Relaxed structures from a DFT study of Si on Mo's site paired with one Mo vacancy in MoSi2 (I4/mmm)

They can include metastable forms and reference structures, such as a clean host or a free molecule. Learned potentials proposed many of the starting structures, and made any amorphous part.

A periodic cell (Mo98Si201), relaxed in r2SCAN:
299
Lattice="0 0 15.6363 0 -16.0089 0 16.0089 0 0" pbc="T T T"
Mo 16.005 -16.005 0.004
Mo 3.201 -12.846 0.004
Mo 6.397 -12.822 0.004
Mo 9.616 -12.811 0.004
Mo 12.81 -12.81 0.004
Mo 6.348 -9.601 0.004
Mo 9.57 -9.61 0.004
Mo 12.8 -9.605 0.004
Mo 15.969 -9.605 0.004
Si 3.41 -9.397 0.004
Mo 3.205 -6.458 0.004
Mo 6.412 -6.394 0.004
Mo 9.599 -6.405 0.004
Mo 12.8 -6.403 0.004
Mo 15.993 -6.41 0.004
Mo 3.196 -3.236 0.004
Mo 6.401 -3.207 0.004
Mo 9.604 -3.202 0.004
Mo 12.803 -3.204 0.004
Mo 16.004 -3.19 0.004
Mo 3.201 -0.006 0.004
Mo 6.403 -0.006 0.004
Mo 9.602 -0.003 0.004
Mo 12.801 -0.005 0.004
Si 1.384 -11.421 1.247
Si 1.557 -14.399 1.269
Si 4.803 -14.437 1.302
Si 8.01 -14.425 1.292
Si 11.205 -14.424 1.296
Si 14.423 -14.392 1.261
Si 4.822 -11.281 1.291
Si 8.005 -11.223 1.295
Si 11.203 -11.204 1.296
Si 14.416 -11.249 1.269
Si 1.525 -7.984 1.291
Si 8.015 -7.995 1.299
Si 11.201 -8.006 1.29
Si 14.378 -8.003 1.302
Si 4.907 -7.898 1.342
Si 1.583 -4.801 1.295
Si 4.811 -4.791 1.299
Si 8.019 -4.787 1.295
Si 11.203 -4.8 1.292
Si 14.39 -4.796 1.292
Si 1.602 -1.603 1.296
Si 4.8 -1.605 1.29
Si 8.006 -1.603 1.292
Si 11.205 -1.601 1.291
Si 14.391 -1.601 1.296
Si 3.185 -16.006 2.623
Si 12.814 -16.001 2.622
Si 3.196 -12.825 2.614
Si 6.406 -12.825 2.631
Si 9.605 -12.815 2.628
Si 12.792 -12.814 2.624
Si 3.181 -9.625 2.642
Si 6.41 -9.616 2.623
Si 9.6 -9.61 2.629
Si 12.809 -9.621 2.623
Si 15.99 -9.609 2.614
Si 3.19 -6.396 2.623
Si 6.429 -6.377 2.646
Si 9.607 -6.402 2.628
Si 12.795 -6.404 2.628
Si 15.989 -6.4 2.631
Si 3.196 -3.206 2.629
Si 6.404 -3.199 2.628
Si 9.606 -3.2 2.629
Si 12.799 -3.202 2.629
Si 16 -3.201 2.628
Si 6.402 -0.011 2.628
Si 9.604 -0.007 2.629
Si 16 -0.014 2.624
Si 15.985 -12.83 2.652
Mo 1.589 -14.413 3.908
Mo 4.797 -14.415 3.916
Mo 7.999 -14.411 3.912
Mo 11.2 -14.412 3.916
Mo 14.405 -14.41 3.904
Mo 1.597 -11.209 3.889
Mo 4.789 -11.207 3.886
Mo 7.995 -11.211 3.91
Mo 11.199 -11.209 3.914
Mo 14.402 -11.217 3.908
Mo 1.599 -8.017 3.886
Mo 4.796 -8.01 3.895
Mo 7.997 -8.008 3.912
Mo 11.2 -8.011 3.91
Mo 14.399 -8.009 3.916
Mo 1.595 -4.811 3.91
Mo 4.798 -4.809 3.912
Mo 8.002 -4.803 3.916
Mo 11.201 -4.805 3.914
Mo 14.404 -4.807 3.912
Mo 1.597 -1.607 3.914
Mo 4.795 -1.606 3.91
Mo 8.001 -1.605 3.914
Mo 11.204 -1.602 3.913
Mo 14.403 -1.605 3.916
Si 3.199 -12.816 5.2
Si 6.397 -12.814 5.202
Si 9.6 -12.813 5.203
Si 12.796 -12.812 5.204
Si 16.004 -12.811 5.202
Si 3.195 -9.611 5.203
Si 6.401 -9.61 5.201
Si 9.601 -9.61 5.202
Si 12.798 -9.609 5.202
Si 15.998 -9.607 5.2
Si 3.196 -6.405 5.201
Si 6.399 -6.407 5.208
Si 9.603 -6.407 5.203
Si 12.8 -6.408 5.202
Si 16.001 -6.409 5.202
Si 3.196 -3.205 5.202
Si 6.399 -3.203 5.203
Si 9.605 -3.201 5.204
Si 12.802 -3.204 5.203
Si 16.002 -3.206 5.203
Si 3.197 -0.008 5.202
Si 6.398 -0.005 5.202
Si 9.602 -0.004 5.203
Si 12.801 -0.005 5.203
Si 16.003 -0.01 5.204
Si 1.595 -14.415 6.535
Si 4.797 -14.415 6.536
Si 7.999 -14.414 6.535
Si 11.201 -14.413 6.536
Si 14.4 -14.415 6.533
Si 1.595 -11.211 6.529
Si 4.797 -11.213 6.532
Si 7.999 -11.212 6.535
Si 11.2 -11.211 6.536
Si 14.399 -11.211 6.535
Si 1.593 -8.008 6.532
Si 4.799 -8.007 6.533
Si 8 -8.008 6.536
Si 11.2 -8.008 6.535
Si 14.4 -8.009 6.536
Si 1.594 -4.807 6.535
Si 4.798 -4.806 6.536
Si 8.002 -4.804 6.535
Si 11.201 -4.806 6.535
Si 14.401 -4.807 6.535
Si 1.595 -1.606 6.536
Si 4.798 -1.606 6.535
Si 8 -1.605 6.535
Si 11.202 -1.604 6.535
Si 14.402 -1.605 6.536
Mo 3.195 -12.81 7.822
Mo 6.395 -12.81 7.822
Mo 9.599 -12.81 7.822
Mo 12.802 -12.811 7.822
Mo 16.004 -12.811 7.822
Mo 3.198 -9.608 7.822
Mo 6.394 -9.611 7.822
Mo 9.597 -9.61 7.822
Mo 12.801 -9.609 7.822
Mo 16.005 -9.611 7.822
Mo 3.195 -6.412 7.822
Mo 6.398 -6.408 7.822
Mo 9.599 -6.409 7.822
Mo 12.802 -6.409 7.822
Mo 16.005 -6.411 7.822
Mo 3.196 -3.209 7.822
Mo 6.397 -3.207 7.822
Mo 9.601 -3.205 7.822
Mo 12.803 -3.206 7.822
Mo 16.005 -3.207 7.822
Mo 3.197 -0.005 7.822
Mo 6.397 -0.004 7.822
Mo 9.6 -0.003 7.822
Mo 12.801 -0.005 7.822
Mo 16.004 -0.004 7.822
Si 1.595 -14.415 9.109
Si 4.797 -14.415 9.108
Si 7.999 -14.414 9.108
Si 11.201 -14.413 9.108
Si 14.4 -14.415 9.11
Si 1.595 -11.211 9.114
Si 4.797 -11.213 9.112
Si 7.999 -11.212 9.109
Si 11.2 -11.211 9.108
Si 14.399 -11.211 9.109
Si 1.593 -8.008 9.112
Si 4.799 -8.007 9.111
Si 8 -8.008 9.108
Si 11.2 -8.008 9.109
Si 14.4 -8.009 9.108
Si 1.594 -4.807 9.109
Si 4.798 -4.806 9.108
Si 8.002 -4.804 9.108
Si 11.201 -4.806 9.108
Si 14.401 -4.807 9.108
Si 1.595 -1.606 9.108
Si 4.798 -1.606 9.109
Si 8 -1.605 9.108
Si 11.202 -1.604 9.109
Si 14.402 -1.605 9.108
Si 3.199 -12.816 10.444
Si 6.397 -12.814 10.441
Si 9.6 -12.813 10.441
Si 12.796 -12.812 10.44
Si 16.004 -12.811 10.442
Si 3.195 -9.611 10.441
Si 6.401 -9.61 10.443
Si 9.601 -9.61 10.441
Si 12.798 -9.609 10.442
Si 15.998 -9.607 10.444
Si 3.196 -6.405 10.443
Si 6.399 -6.407 10.436
Si 9.603 -6.407 10.441
Si 12.8 -6.408 10.441
Si 16.001 -6.409 10.441
Si 3.196 -3.205 10.441
Si 6.399 -3.203 10.441
Si 9.605 -3.201 10.44
Si 12.802 -3.204 10.441
Si 16.002 -3.206 10.441
Si 3.197 -0.008 10.442
Si 6.398 -0.005 10.441
Si 9.602 -0.004 10.441
Si 12.801 -0.005 10.441
Si 16.003 -0.01 10.44
Mo 1.589 -14.413 11.736
Mo 4.797 -14.415 11.727
Mo 7.999 -14.411 11.732
Mo 11.2 -14.412 11.728
Mo 14.405 -14.41 11.74
Mo 7.995 -11.211 11.734
Mo 11.199 -11.209 11.73
Mo 14.402 -11.217 11.736
Mo 4.796 -8.01 11.748
Mo 7.997 -8.008 11.731
Mo 11.2 -8.011 11.734
Mo 14.399 -8.009 11.727
Mo 1.595 -4.811 11.734
Mo 4.798 -4.809 11.731
Mo 8.002 -4.803 11.728
Mo 11.201 -4.805 11.73
Mo 14.404 -4.807 11.732
Mo 1.597 -1.607 11.73
Mo 4.795 -1.606 11.734
Mo 8.001 -1.605 11.73
Mo 11.204 -1.602 11.731
Mo 14.403 -1.605 11.728
Mo 1.597 -11.209 11.755
Mo 4.789 -11.207 11.757
Mo 1.599 -8.017 11.757
Si 3.185 -16.006 13.02
Si 12.814 -16.001 13.022
Si 3.197 -12.825 13.03
Si 6.406 -12.825 13.013
Si 9.605 -12.815 13.015
Si 12.792 -12.814 13.019
Si 15.985 -12.83 12.992
Si 3.181 -9.625 13.002
Si 6.41 -9.616 13.02
Si 9.6 -9.61 13.015
Si 12.809 -9.621 13.02
Si 15.99 -9.61 13.03
Si 3.19 -6.396 13.02
Si 6.429 -6.377 12.998
Si 9.607 -6.402 13.015
Si 12.795 -6.404 13.016
Si 15.989 -6.4 13.013
Si 3.196 -3.206 13.015
Si 6.404 -3.199 13.015
Si 9.606 -3.2 13.014
Si 12.799 -3.202 13.015
Si 16 -3.201 13.015
Si 6.402 -0.011 13.016
Si 9.604 -0.007 13.015
Si 16 -0.014 13.019
Si 4.803 -14.437 14.342
Si 11.205 -14.424 14.347
Si 8.005 -11.223 14.349
Si 11.203 -11.204 14.348
Si 8.015 -7.995 14.345
Si 14.378 -8.003 14.342
Si 4.907 -7.899 14.302
Si 1.583 -4.802 14.349
Si 4.811 -4.791 14.345
Si 8.019 -4.787 14.349
Si 1.602 -1.603 14.348
Si 14.391 -1.601 14.347
Si 1.557 -14.399 14.374
Si 8.01 -14.425 14.351
Si 14.424 -14.392 14.383
Si 1.384 -11.422 14.396
Si 4.822 -11.281 14.352
Si 14.416 -11.249 14.374
Si 1.525 -7.984 14.352
Si 11.201 -8.006 14.353
Si 11.203 -4.8 14.352
Si 14.39 -4.796 14.351
Si 4.8 -1.605 14.353
Si 8.006 -1.603 14.352
Si 11.205 -1.601 14.352

A periodic cell (Mo98Si201), relaxed in r2SCAN:
299
Lattice="0 0 15.6363 0 -16.0089 0 16.0089 0 0" pbc="T T T"
Mo 12.87 -12.798 0.008
Mo 3.195 -9.658 0.008
Mo 6.406 -9.617 -0.001
Mo 9.609 -9.607 -0.001
Mo 12.805 -9.59 0.002
Mo 15.993 -9.543 0.006
Mo 0.001 -6.389 0.001
Mo 3.204 -6.433 0
Mo 6.406 -6.415 -0.001
Mo 12.804 -6.399 -0.001
Mo 0.006 -3.197 0.002
Mo 3.213 -3.22 0.001
Mo 12.811 -3.202 -0.002
Mo 3.288 -0.088 0.018
Si 15.654 -12.899 0.307
Si 3.013 -12.441 0.274
Si 1.488 -14.787 1.23
Si 4.836 -14.455 1.261
Si 8.021 -14.428 1.287
Si 11.212 -14.411 1.291
Si 4.904 -11.166 1.315
Si 8.019 -11.21 1.288
Si 11.213 -11.207 1.285
Si 14.351 -11.08 1.333
Si 1.6 -7.977 1.299
Si 4.809 -8.006 1.286
Si 8.012 -8 1.283
Si 11.196 -7.988 1.286
Si 14.392 -7.965 1.296
Si 1.617 -4.796 1.289
Si 4.81 -4.804 1.282
Si 8.008 -4.805 1.283
Si 11.21 -4.794 1.282
Si 14.403 -4.793 1.289
Si 1.582 -1.578 1.255
Si 4.825 -1.623 1.292
Si 8.014 -1.612 1.282
Si 11.21 -1.621 1.285
Si 14.427 -1.601 1.252
Si 14.318 -14.554 1.366
Si 1.475 -11.033 1.391
Si 6.416 -12.827 2.607
Si 9.609 -12.809 2.623
Si 12.807 -12.82 2.626
Si 3.195 -9.587 2.631
Si 6.424 -9.591 2.632
Si 9.607 -9.603 2.619
Si 12.777 -9.573 2.64
Si 0 -6.383 2.628
Si 3.211 -6.397 2.624
Si 6.407 -6.403 2.619
Si 9.604 -6.399 2.621
Si 12.799 -6.39 2.624
Si 0.009 -3.207 2.615
Si 3.204 -3.192 2.615
Si 6.412 -3.21 2.62
Si 9.606 -3.208 2.62
Si 12.819 -3.195 2.615
Si 3.24 -0.014 2.602
Si 6.413 -0.011 2.618
Si 9.61 -0.009 2.621
Si 12.768 -0.03 2.64
Si 15.986 -0.028 2.65
Si 3.186 -12.802 2.678
Si 15.991 -12.797 2.71
Si 15.981 -9.534 2.65
Mo 1.601 -14.411 3.849
Mo 4.803 -14.403 3.893
Mo 8.01 -14.411 3.906
Mo 11.204 -14.407 3.911
Mo 14.39 -14.424 3.927
Mo 1.58 -11.174 3.936
Mo 4.801 -11.211 3.896
Mo 8.007 -11.208 3.907
Mo 11.209 -11.205 3.907
Mo 14.4 -11.191 3.917
Mo 1.601 -7.989 3.916
Mo 4.806 -8.011 3.908
Mo 8.006 -8.007 3.909
Mo 11.201 -8 3.912
Mo 14.398 -7.989 3.919
Mo 1.607 -4.801 3.91
Mo 4.808 -4.808 3.908
Mo 8.007 -4.808 3.909
Mo 11.207 -4.801 3.909
Mo 14.407 -4.799 3.912
Mo 1.6 -1.602 3.906
Mo 4.819 -1.613 3.917
Mo 8.012 -1.606 3.908
Mo 11.206 -1.609 3.914
Mo 14.411 -1.602 3.899
Si 3.189 -12.804 5.205
Si 6.41 -12.809 5.194
Si 9.604 -12.809 5.199
Si 12.796 -12.801 5.206
Si 16.003 -12.808 5.22
Si 3.204 -9.594 5.205
Si 6.407 -9.608 5.201
Si 9.604 -9.606 5.199
Si 12.8 -9.596 5.208
Si 16.002 -9.586 5.216
Si 0 -6.392 5.204
Si 3.208 -6.397 5.201
Si 6.406 -6.404 5.199
Si 9.604 -6.399 5.201
Si 12.801 -6.393 5.204
Si 0.005 -3.207 5.198
Si 3.209 -3.204 5.195
Si 6.408 -3.206 5.199
Si 9.603 -3.206 5.2
Si 12.804 -3.206 5.2
Si 0.005 -0.006 5.197
Si 3.213 -0.006 5.187
Si 6.41 -0.004 5.194
Si 9.604 -0.005 5.199
Si 12.798 -0.007 5.21
Si 1.607 -14.417 6.516
Si 4.806 -14.413 6.521
Si 8.006 -14.411 6.53
Si 11.203 -14.41 6.532
Si 14.403 -14.414 6.533
Si 1.601 -11.199 6.532
Si 4.805 -11.206 6.527
Si 8.005 -11.208 6.531
Si 11.203 -11.204 6.533
Si 14.401 -11.199 6.533
Si 1.604 -7.996 6.535
Si 4.807 -8.003 6.532
Si 8.005 -8.005 6.533
Si 11.202 -8 6.534
Si 14.402 -7.993 6.536
Si 1.607 -4.801 6.532
Si 4.808 -4.803 6.531
Si 8.005 -4.805 6.533
Si 11.203 -4.802 6.533
Si 14.407 -4.799 6.533
Si 1.608 -1.607 6.525
Si 4.809 -1.605 6.528
Si 8.006 -1.605 6.531
Si 11.203 -1.607 6.532
Si 14.407 -1.607 6.527
Mo 3.209 -12.809 7.8
Mo 6.403 -12.808 7.815
Mo 9.606 -12.807 7.818
Mo 12.805 -12.805 7.817
Mo 16.005 -12.806 7.801
Mo 3.205 -9.601 7.815
Mo 6.404 -9.61 7.819
Mo 9.605 -9.607 7.82
Mo 12.804 -9.603 7.82
Mo 16.004 -9.598 7.817
Mo 0.001 -6.401 7.819
Mo 3.206 -6.405 7.819
Mo 6.406 -6.408 7.82
Mo 9.604 -6.405 7.821
Mo 12.805 -6.401 7.82
Mo 0.003 -3.203 7.815
Mo 3.207 -3.207 7.814
Mo 6.407 -3.206 7.818
Mo 9.606 -3.205 7.819
Mo 12.806 -3.204 7.817
Mo 0.001 -0.007 7.8
Mo 3.208 -0.004 7.799
Mo 6.409 -0.001 7.813
Mo 9.607 -0.002 7.817
Mo 12.804 -0.004 7.814
Si 1.609 -14.424 9.087
Si 4.802 -14.415 9.102
Si 8.005 -14.413 9.105
Si 11.208 -14.411 9.106
Si 14.408 -14.416 9.096
Si 1.603 -11.205 9.093
Si 4.801 -11.21 9.106
Si 8.004 -11.21 9.108
Si 11.207 -11.207 9.109
Si 14.405 -11.204 9.102
Si 1.605 -8 9.105
Si 4.806 -8.006 9.109
Si 8.004 -8.008 9.111
Si 11.204 -8.002 9.109
Si 14.405 -7.998 9.106
Si 1.607 -4.8 9.107
Si 4.807 -4.803 9.109
Si 8.003 -4.803 9.11
Si 11.207 -4.801 9.11
Si 14.409 -4.799 9.107
Si 1.608 -1.603 9.102
Si 4.806 -1.603 9.104
Si 8.005 -1.604 9.107
Si 11.206 -1.607 9.106
Si 14.411 -1.604 9.103
Si 0.008 -12.813 10.385
Si 3.193 -12.812 10.412
Si 6.404 -12.818 10.44
Si 9.609 -12.813 10.439
Si 12.808 -12.813 10.436
Si 0.004 -9.594 10.425
Si 3.201 -9.603 10.434
Si 6.4 -9.616 10.442
Si 9.608 -9.612 10.441
Si 12.806 -9.602 10.437
Si 0.004 -6.398 10.437
Si 3.206 -6.402 10.439
Si 6.401 -6.408 10.443
Si 9.606 -6.403 10.44
Si 12.809 -6.398 10.439
Si 0.009 -3.203 10.436
Si 3.207 -3.198 10.44
Si 6.397 -3.196 10.442
Si 9.606 -3.203 10.439
Si 12.818 -3.196 10.441
Si 0.003 -0.009 10.425
Si 3.209 -0.011 10.44
Si 6.404 -0.006 10.438
Si 9.609 -0.004 10.437
Si 12.805 -0.009 10.427
Mo 1.599 -14.416 11.639
Mo 4.812 -14.411 11.722
Mo 8.015 -14.414 11.724
Mo 11.212 -14.409 11.726
Mo 14.396 -14.426 11.702
Mo 1.595 -11.173 11.677
Mo 8.007 -11.213 11.726
Mo 11.219 -11.211 11.733
Mo 14.422 -11.211 11.743
Mo 1.603 -7.998 11.727
Mo 4.801 -8.019 11.732
Mo 8.004 -8.013 11.729
Mo 11.207 -8.005 11.727
Mo 14.406 -8.003 11.723
Mo 1.607 -4.805 11.725
Mo 4.804 -4.81 11.729
Mo 8.007 -4.808 11.726
Mo 11.21 -4.8 11.727
Mo 14.412 -4.803 11.724
Mo 1.6 -1.608 11.721
Mo 4.812 -1.609 11.717
Mo 8.012 -1.603 11.726
Mo 11.213 -1.603 11.723
Mo 14.418 -1.598 11.723
Mo 4.786 -11.231 11.755
Si 3.15 -12.881 12.947
Si 16.004 -12.835 12.853
Si 0.094 -15.957 13.017
Si 6.414 -12.833 13.018
Si 9.615 -12.817 13.013
Si 12.841 -12.844 13.029
Si 0.011 -9.581 13.008
Si 3.172 -9.636 13.027
Si 6.403 -9.615 13.013
Si 9.609 -9.608 13.015
Si 12.801 -9.595 13.01
Si 0.005 -6.392 13.01
Si 3.207 -6.405 13.013
Si 6.404 -6.407 13.015
Si 9.605 -6.4 13.012
Si 12.805 -6.392 13.012
Si 0.01 -3.195 13.016
Si 3.192 -3.176 13.019
Si 6.407 -3.206 13.012
Si 9.609 -3.205 13.011
Si 12.834 -3.18 13.02
Si 6.391 -0.002 13.014
Si 9.616 -0.006 13.012
Si 12.817 -0.005 13.007
Si 3.096 -15.906 13.09
Si 8.018 -14.433 14.34
Si 11.232 -14.413 14.341
Si 1.444 -11.23 14.337
Si 4.84 -11.223 14.349
Si 8.019 -11.209 14.34
Si 11.219 -11.207 14.349
Si 14.383 -11.132 14.347
Si 1.604 -7.992 14.34
Si 4.806 -8.016 14.348
Si 8.013 -8.001 14.346
Si 11.199 -7.991 14.345
Si 14.392 -7.973 14.336
Si 1.615 -4.795 14.342
Si 4.806 -4.803 14.347
Si 8.006 -4.805 14.345
Si 11.209 -4.798 14.345
Si 14.406 -4.789 14.341
Si 4.812 -1.616 14.325
Si 8.015 -1.612 14.344
Si 11.216 -1.619 14.339
Si 14.552 -14.564 14.364
Si 4.783 -14.441 14.37
Si 1.58 -1.558 14.375
Si 14.497 -1.537 14.365
Mo 1.42 -13.802 14.628
Mo 6.425 -12.825 15.631
Mo 9.621 -12.813 15.634
Mo 9.606 -6.403 15.634
Mo 6.415 -3.215 15.633
Mo 9.61 -3.205 15.634
Mo 6.437 -0.021 15.635
Mo 9.641 -0.004 15.634
Mo 12.825 -0.005 15.634
